Calculated properties

* clean Cu(111) surface, reaction HfCp(NMe2)3 → C11H22HfN3* + H* (by C-H scission; HfCp(NMe2)3 = (cyclopentadienyl)tris(dimethylamido)hafnium) at a full inhibitor layer of methanethiol (bound by MeSH → CH3S* + ½ H2; 6.1 per nm²), less one molecule per cell,, 1.48 nm² cell, gas at 10 Pa: transition-state theory on rev-vdW-DF2//r2SCAN+rVV10 (remark: not checked against measurements; a product has no bond to the surface, and might desorb; an unconfirmed saddle; assumes that the H is carried off; the inhibitors move aside, over an unknown barrier; with estimated vibrations) log10 of the net turnover frequency in s⁻¹ at 150 °C, neglecting competing reactions -4.6, log10 of the net turnover frequency in s⁻¹ at 250 °C, neglecting competing reactions -4.2, log10 of the net turnover frequency in s⁻¹ at 350 °C, neglecting competing reactions -3.9
* cubic SiC (silicon carbide) (No. 216), glide on (111) with slip vector 1/6[11-2], in the glide set, beside an intrinsic fault, as in twinning: r2SCAN slip vector magnitude 1.778 Å
* β-silicon nitride, Pt interstitial (Pt_i), charge +1, spin 1/2, about Ci symmetry, nucleus: Pt with 6 N at 2.40 to 2.67 Å, part of the defect and with the most spin: DD-PBE0 on HSE06 geometries site spin magnetisation (Voronoi-cell integration) 0.705 electrons
* bare W(110), tetrakis(dimethylamido)molybdenum adsorbed on a full inhibitor layer of acetylacetone (enol) (bound by Hacac → C5H7O2* + ½ H2; 2.7 per nm²), 1.48 nm² cell: transition-state theory on rev-vdW-DF2//r2SCAN+rVV10 (remark: not checked against measurements; with estimated vibrations) lg(k_des/s⁻¹), molecular desorption, T = 150 °C 12.2
* GaMe3 adsorbed on bare bixbyite Y2O3(111), coverage 0.52 per nm², intact: RPBE-D3//r2SCAN+rVV10 (remark: not checked against measurements) adsorption energy, defined as E(adsorbate/surface) − E(surface) − E(free adsorbate) -1.71 eV
* F-doped SnO2 (P42/mnm, 2.08% of O sites substituted, 1.1×10²¹ cm⁻³), periodic array of neutral dopants, at the undoped r2SCAN lattice, no spin-orbit coupling: LAK on r2SCAN geometries (remark: the same calculation in HSE06 missed its lab check) rigid-band optical mass m*_opt along c of the undoped crystal at matched electron density 0.358 m_0, optical effective mass perpendicular to the c axis (undoped host, rigid bands, same electron concentration) 0.439 m_0
* Ru (P63/mmc), free-standing 0.23 nm thick (10-10) film, 2 atomic layers, both faces Ru-terminated and cut 0.78 Å above the next layer, 300 K, current along [0001]: r2SCAN (remark: not checked against measurements; the relaxation wasn't fully converged; magnetic here, unlike the bulk, perhaps spuriously) Sharvin conductance per unit width 5.31 G₀/nm, ballistic electrical conductance divided by cross-section area 1.75 ×10¹⁵ S/m², ballistic conductance per unit area relative to bulk 1.04, electrical conductivity normalized to the bulk value for the same constant relaxation time 0.649, majority-spin fraction of the ballistic conductance 41 %
* gaseous MoF3Cl, name: chlorotrifluoromolybdenum: ωB97M-V without VV10//ωB97X-D3(BJ) magnitude of the dipole moment 0.76 D
* C-type scandia, As interstitial (As_i), with the pure elements as reservoirs: r2SCAN with HSE06 band edges (remark: a lower state may be missing; not checked against measurements) ΔHf (EF = E_VBM + Eg/2) 5.09 eV, energetically most favorable charge state, Fermi level halfway between VBM and CBM 1 e
* clean Rh(111) surface, N atom (bonded to 2 H, and to 2 Rh of the surface) of intact adsorbed NH2, coverage 1.01 per nm²: RPBE ΔSCF on r2SCAN+rVV10 geometries EB(N 1s) (EF = 0, calibrated to one experimental line) 398.14 eV
* amorphous Al2O3 with 7.2×10¹⁴ OH/cm², reaction MoF6 → MoF5* + F* at a full inhibitor layer of acetic acid (bound by AcOH + OH* → C2H3O2* + H2O; 5.4 per nm²), less one molecule per cell,, 1.11 nm² cell, gas at 10 Pa: transition-state theory on r2SCAN+rVV10 (remark: not checked against measurements; one patch of a glass that a learned potential made; other bonds change too; the product can fall back, so it assumes a further step that takes 1 s; the reference layer relaxed to a lower form; the slab has a lower form; with estimated vibrations) log10 of the net turnover frequency in s⁻¹ at 250 °C, neglecting competing reactions -20.6, log10 of the net turnover frequency in s⁻¹ at 400 °C, neglecting competing reactions -18.9, log10 of the net turnover frequency in s⁻¹ at 550 °C, neglecting competing reactions -17.7
* theta-copper dialuminide, Cu-site Ti (Ti_Cu): r2SCAN (remark: not checked against measurements) minimum principal component of the elastic dipole tensor (positive = expansive) 8.0 eV, intermediate principal elastic dipole component (sign convention: positive = expansive) 8.0 eV, elastic dipole tensor, max. principal value (> 0 for expansion) 8.3 eV
* clean Mo(110) surface, reaction MoO2Cl2 → MoO2Cl* + Cl* at a full inhibitor layer of 1,3-dimethylimidazol-2-ylidene (bound by IMe → C5H7N2* + ½ H2; 2.6 per nm²), less one molecule per cell,, 1.54 nm² cell, gas at 10 Pa: transition-state theory on rev-vdW-DF2//r2SCAN+rVV10 (remark: not checked against measurements; a structure isn't fully relaxed; from a constrained structure, not a true saddle; its electronic state is in doubt; with estimated vibrations) Arrhenius activation energy of the reaction from the adsorbed state at 400 °C 0.95 eV, decadic logarithm of the rate coefficient in s⁻¹ for reaction out of the adsorbed state at 400 °C 6.1, log10 of the rate constant of the reverse reaction in s⁻¹ at 400 °C 10.8, log10 of forward reaction events per site per second at 400 °C, disregarding the reverse reaction 4.2
* reaction IrH(CO)4(g) + 9/4 O2(g) → Ir(s) + 4 CO2(g) + 1/2 H2O(g): optB88-vdW//rev-vdW-DF2 (remark: this method missed its lab check, putting depositions too far uphill) electronic energy change of the reaction, ΔE -11.28 eV, reaction Gibbs energy at 200 °C with all gaseous species at partial pressures of 1 bar -11.48 eV, reaction Gibbs energy at 300 °C with all gaseous species at partial pressures of 1 bar -11.55 eV, reaction Gibbs energy at 400 °C with all gaseous species at partial pressures of 1 bar -11.63 eV
* α-cristobalite SiO2(101) with 4.9 single silanols per nm², band of the bend of OH bonded to Si (mixed with the Si-O stretch of OH bonded to Si; the 2nd highest in wavenumber of 3 such; 4 modes per cell) at the reacting site after the step Hf-O-H* + ZrCl4 → Hf-O-ZrCl3* + HCl (earlier: HfCl4 binds at O-H and loses Cl as HCl, then H2O replaces the grafted group's Cl with OH, releasing HCl (three times)), 1.6 nm² cell: r2SCAN+rVV10 (remark: such values missed their lab check in r2SCAN+rVV10; the product may have lower forms) min. harmonic freq. in the band 903 cm⁻¹, harmonic frequency ω of the band's highest-frequency mode 954 cm⁻¹
* alpha-gallium(III) nitride, Sn–vacancy defect pair (Sn_Ga–Vac_N), net spin 0 μB at charge +2 and 1 μB at charge +1: HSE06 (remark: from an extrapolated curve; such values missed their lab check) energy released on relaxing charge state +1 from the equilibrium geometry of charge state +2 to its own 0.66 eV, Huang–Rhys factor S for relaxation in charge state +1 from the geometry of charge state +2 24
* bare ruthenium(0001) versus amorphous SiO2, OH coverage 4.1 nm⁻², initial uptake of bis(2,4-dimethylpentadienyl)ruthenium after the inhibitor (dimethylamino)trimethylsilane (100 Pa; a full layer wherever it stays), precursor at 10 Pa: transition-state theory on optB88-vdW//r2SCAN+rVV10 (no better than guessing on published processes) (remark: r2SCAN+rVV10 missed its lab check on sticking probabilities; first steps on ideal surfaces, not a film's selectivity; one patch of a glass that a learned potential made; the slab has a lower form; this approach missed its lab check on selectivity; uptake on Ru(0001) may be too high; uptake on SiO2 is rough) log10 of the uptake rate ratio of Ru(0001) to SiO2 at 150 °C 21.8, log10 of the uptake rate ratio of Ru(0001) to SiO2 at 250 °C 17.4
* hexagonal AlN (aluminum nitride) (No. 186), I2 stacking fault on (0001), under 2% tensile biaxial strain in the plane, repeated every 49 Å: r2SCAN (remark: not checked against measurements) calculated band gap reduction 0.289 eV, VBM shift relative to the perfect crystal 0.079 eV, CBM shift relative to the perfect crystal -0.210 eV
* aniline adsorbed on Ge(100)-(2×1), with one Cl on each dimer atom, coverage 0.78 per nm², intact: r2SCAN+rVV10 q_ads (Bader, net) 0.22 e, adsorbate-induced shift of the vacuum level -0.86 eV
* Fe ad-cluster of 3 atoms on Si(111) with full H termination, one H to each top Si atom, lowest form found, including any reaction with the surface: PBEsol (remark: the same calculation in r2SCAN+rVV10 missed its lab check; it reacts with the surface, and a lower structure may well be missing) binding energy per atom relative to isolated adatoms (positive = bound) 0.11 eV, excess energy per atom relative to the bulk metal 1.82 eV, energy released per atom on forming the adsorbed cluster from free gas-phase atoms (positive if exothermic) 3.83 eV
* substitutional fluorine impurity (F_O) in amorphous InGaZnO4, mean over sites: r2SCAN (remark: a learned potential made the glass; not checked against measurements; some sites trap no further electrons; some of its traps are shallow in r2SCAN, and may ionise in a larger cell) transition level ε(+1/-1) measured down from the CBM -0.96 eV
* rutile titania (No. 136), Ti-site In (In_Ti): HSE06 minimum In–O interatomic distance in charge state +1 2.01 Å, In off-site displacement, q = +1 0.32 Å, minimum In–O interatomic distance in charge state 0 2.09 Å, In off-site displacement, q = 0 0.06 Å, minimum In–O interatomic distance in charge state -1 2.10 Å, In off-site displacement, q = -1 0.01 Å
* gaseous GaBr3(py), py: pyridine: PBE0-D3(BJ) magnitude of the dipole moment 8.58 D, HOMO energy level -7.69 eV, calculated HOMO/LUMO gap, ΔEH-L 5.15 eV, E_ZPE 247.7 kJ mol⁻¹, standard molar entropy S°_m(298 K) 487 J/(mol K), harmonic wavenumber of the most intense infrared absorption 315 cm⁻¹
* gas-phase ligand exchange Rh(acac)(cod) + Al(CH3)3 → Rh(CH3)(cod) + Al(acac)(CH3)2, acac: acetylacetonate, cod: 1,5-cyclooctadiene: PBE0-D3(BJ)//ωB97X-D3(BJ) (remark: not checked against measurements) enthalpy of reaction at 298 K -56.6 kJ mol⁻¹
* adsorbed layer of bromine atoms on the N termination of epsilon-TaN(10-11), 1.12 nm² cell: rev-vdW-DF2 work function of the adsorbate-covered surface at 7.1 per nm² 5.52 eV, q_Bader per adsorbate (average, 7.1 nm⁻²) -0.48 e, work function of the adsorbate-covered surface at 8.0 per nm² 5.41 eV, q_Bader per adsorbate (average, 8.0 nm⁻²) -0.47 e
* Ge–H bond oxidation in GeH(GeH3)2-H (Ge cluster model) by aqueous ClO⁻, 3 further explicit waters, etchant at 1 mol/L, one-step oxidation: ωB97M-V/SMD//B3LYP-D4 (remark: this method missed its lab check; B3LYP-D4 and ωB97M-V disagree, so the saddle may be misplaced; ωB97M-V's barriers for Ge and SiGe are far above those from measured etch rates) ΔG‡(25 °C, largest rise from reactants or any earlier minimum) 128.7 kJ mol⁻¹, decadic logarithm of the Eyring–Polanyi rate per bond in s⁻¹ at 25 °C with etchant at 1 mol dm⁻³ -9.8, log_10 of the per-bond second-order Eyring rate constant (M⁻¹ s⁻¹) at 25 °C in the dilute limit -9.8
* zinc-blende aluminum arsenide, Al-site Nb (Nb_Al), with the pure elements as reservoirs: HSE06 (remark: a hybrid suits this metal reservoir poorly; not checked against measurements) ΔHf (EF = E_VBM + Eg/2) 2.12 eV, energetically most favorable charge state, Fermi level halfway between VBM and CBM 0.00 e, defect formation energy at the valence band maximum (q = +2) 1.29 eV, defect formation energy at the valence band maximum (q = +1) 1.43 eV, defect formation energy at the valence band maximum (q = 0) 2.12 eV
* amorphous In-Ga-Zn oxide (In:Ga:Zn = 1:3:2), In atom (bonded to 5 O at 2.08 to 2.16 Å), defect-free, quenched sample 4: r2SCAN with semicore states (remark: such values missed their lab check, which had only other elements; a learned potential made the glass) ¹¹⁵In quadrupolar coupling constant C_Q 179 MHz
* non-crystalline In–Ga–Zn oxide with [In]:[Ga]:[Zn] = 3:1:2, O atom (neighbours Zn at 1.93 Å (which has 5 O), In at 2.10 Å (6 O), In at 2.16 Å (5 O), In at 2.21 Å (5 O)), defect-free, quenched sample 3: LAK ΔSCF on r2SCAN geometries (remark: not checked against measurements; a learned potential made the glass) O 1s XPS binding energy shift vs. the mean over O atoms in the defect-free film -0.33 eV
* bare NiSi(010), in the setting Pnma, whose b is the shortest axis, surface Ni atom (bonded to 4 Si, and to Cl of the adsorbate; 0.2 Å above the adsorbate-free surface's top heavy atom) beside reacted GaCl3 (split into Cl2Ga (on Ni and Si) and Cl (on Si)), coverage 0.89 per nm²: r2SCAN ΔSCF on r2SCAN+rVV10 geometries (remark: its lab check passed, but had no case like this; the thin slab distorts; the surface is metastable, as it has a lower form; its calibration, in a metal, may not carry over; other products may be lower) EB(Ni 2p3/2) (EF = 0, calibrated to one experimental line) 852.82 eV
* the gas-phase dissociation SbO2F⁺ → SbO2⁺ + F: ωB97M-V//ωB97X-D3(BJ) (remark: not checked against measurements; unsure, as CCSD(T) disagrees; a ground state's spin is unsure) dissociation energy D_0 2.13 eV
* gaseous NbCl5 in the saturated vapor over solid Nb2Cl10, molecular crystal, space group C2/m, 3 formula units per primitive cell: rev-vdW-DF2 (remark: this method missed its lab check on differences between like compounds; melting and decomposition are ignored; this functional's sublimation energies depend on the pseudopotentials) vapour-phase mole fraction at the temperature where the vapour pressure reaches 1 Torr 1